crystal & system & theory & remark & result \\
\hline
N-covered RuAl(110) at a coverage of 8.0 N atoms/nm², starting from the clean surface & 1.00 nm² supercell & r2SCAN+rVV10 & from a provisional projection; r2SCAN+rVV10's magnetism here may be an artefact; this coverage is unstable against its neighbours, or a lower structure was missed & pre-modification mean ICOHP of the back bonds to Al that survive, at surface Ru that becomes bonded to 2 added N -1.94 eV; mean ICOHP of the intact Ru–Al back bonds after modification, for surface Ru bonded to 2 added N -1.36 eV \\
aluminum (110) surface, bare before adsorption, with 17.8 × 10¹⁴ N atoms/cm² adsorbed & 0.90 nm² supercell & r2SCAN+rVV10 & a rebuilt layer, which a real surface needn't reach; from a provisional projection & avg. ICOHP (Al–Al back bonds, intact), before modification, surface Al binding 3 added N -1.86 eV; mean ICOHP of the intact Al–Al back bonds after modification, for surface Al bonded to 3 added N -0.94 eV \\
initially bare NiAl(110), after adsorbing 13.0 H per nm² & 0.92 nm² cell & r2SCAN+rVV10 & from a provisional projection & pre-modification mean ICOHP of the back bonds to Al that survive, at surface Ni that becomes bonded to 2 added H -1.56 eV; mean ICOHP of the intact Ni–Al back bonds after modification, for surface Ni bonded to 2 added H -1.29 eV \\
2.9 HF/nm² adsorbed on fluorinated α-Al2O3(0001) with an initial bridging-F coverage of 15.3 nm⁻² & 1.37 nm² supercell & r2SCAN+rVV10 & a rebuilt layer, which a real surface needn't reach; from a provisional projection & mean pre-modification ICOHP of the unbroken back bonds to Al for a lifted surface O atom that binds 2 added H -4.21 eV; avg. intact O-Al back-bond ICOHP (after modification, lifted surface O bonded to 2 added H) -4.78 eV \\